Computed values

| Formula | Symmetry | Case | Method | Remark | Result |
|---|---|---|---|---|---|
| orthorhombic Hf$_2$NbMn$_3$ | #38 | - | r²SCAN | - | shear modulus 65 GPa; Young's modulus 161 GPa |
| KAu5 | P6/mmm | - | r2SCAN, harmonic | - | root-mean-square displacement of Au along one axis at 298 K by r2SCAN 0.099 Å |
| tetragonal ScCoNiSi$_3$ | #139 | - | PBEsol | - | resistivity at 300 K of a square wire 8 nm wide 43.0 μΩ cm |
| (100) cubic AcN surface | #225 | - | r²SCAN | - | surface energy 0.52 J/m2 |
| monoclinic Mg$_4$Mo$_2$O$_9$ | #15 | - | HSE06 | - | theoretical band gap 1.84 eV |
| Ag2SnTeS2 | Imm2 | (121) surface | r²SCAN | may be polar | surface energy 0.35 J/m2 |
| orthorhombic Dy$_3$Rh$_2$In$_3$ | #63 | - | r2SCAN+rVV10 | - | formation energy -0.73 eV/atom |
| orthorhombic BiInSe | #62 | - | r2SCAN+rVV10, without spin-orbit coupling, averaged at 300 K, over all directions | - | mean hole mass 0.61 mₑ |